{"compound": "ZnAl3", "space_group": "P4/mmm", "system": "(110) surface, 4.0 Å film", "method": "WC", "remark": "doubtful", "near-Fermi-level density of states (DOS, window half-width ≈ 0.2 eV) [states/eV per atom]": 0.417}
{"compound": "Mg₂GaAl₂ (001)", "space_group": "P2/m, #10", "system": "film thickness 20.7 Å", "method": "GGA-PBEsol", "near-Fermi-level density of states (DOS, window half-width ≈ 0.2 eV) [states/eV per atom]": 0.427}
{"compound": "Mg₃Y₂Sc", "space_group": "P4/mmm, #123", "method": "LDA", "near-Fermi-level density of states (DOS, window half-width ≈ 0.2 eV) [states/eV per atom]": 1.327}
{"compound": "Nb₅Mo₄ (101)", "space_group": "I4/mmm, #139", "system": "film thickness 12.1 Å", "method": "GGA-PBEsol", "near-Fermi-level density of states (DOS, window half-width ≈ 0.2 eV) [states/eV per atom]": 0.889}
{"compound": "Ta3NbMn2", "space_group": "P4/mmm", "system": "(101) surface, 11.7 Å film", "method": "OFR2", "near-Fermi-level density of states (DOS, window half-width ≈ 0.2 eV) [states/eV per atom]": 0.898}
{"compound": "Ag₃Cu₇ (101)", "space_group": "P4/mmm, #123", "system": "film thickness 5.6 Å", "method": "vdW-DF2", "remark": "doubtful", "near-Fermi-level density of states (DOS, window half-width ≈ 0.2 eV) [states/eV per atom]": 0.342}
{"compound": "Co₃Zn (112̄0)", "space_group": "P6̄m2, #187", "system": "film thickness 6.3 Å", "method": "r²SCAN+rVV10", "near-Fermi-level density of states (DOS, window half-width ≈ 0.2 eV) [states/eV per atom]": 0.658, "spin polarisation in the vicinity of the Fermi level [%]": -45.19, "largest atomic spin magnetic moment [μ_B]": 2.114}
{"compound": "AuAg₄In (100)", "space_group": "Cmmm, #65", "system": "film thickness 4.1 Å", "method": "r²SCAN", "remark": "doubtful", "near-Fermi-level density of states (DOS, window half-width ≈ 0.2 eV) [states/eV per atom]": 0.416}
{"compound": "LuAuSi (112̄0)", "space_group": "P6̄m2, #187", "system": "film thickness 4.3 Å", "method": "r²SCAN", "remark": "doubtful", "near-Fermi-level density of states (DOS, window half-width ≈ 0.2 eV) [states/eV per atom]": 0.782}
{"compound": "Y₃Pt₂AuZn₃", "space_group": "P6̄2m, #189", "method": "OFR2", "near-Fermi-level density of states (DOS, window half-width ≈ 0.2 eV) [states/eV per atom]": 0.684}
{"compound": "Hf4VS8Se2", "space_group": "Cm", "system": "sheet, 1 layer", "method": "rVV10", "near-Fermi-level density of states (DOS, window half-width ≈ 0.2 eV) [states/eV per atom]": 0.293, "spin polarisation in the vicinity of the Fermi level [%]": 92.67, "largest atomic spin magnetic moment [μ_B]": 1.071}
{"compound": "CrMo₂CN₂ (112̄0)", "space_group": "P6̄m2, #187", "system": "film thickness 5.6 Å", "method": "HSE", "near-Fermi-level density of states (DOS, window half-width ≈ 0.2 eV) [states/eV per atom]": 0.317}